Simulation summary

1. ScMg2Rh5P2 (space group P4/mbm): r2SCAN unscreened plasma energy of free electrons 3.87 eV, least unscreened plasma energy over polarisations 2.04 eV, lowest plasmon 18.93 eV, plasmonic quality −ε1/ε2 at 633 nm 0.06, sunlight absorbed by an opaque piece 44 %, daylight through a 10 nm film 34 %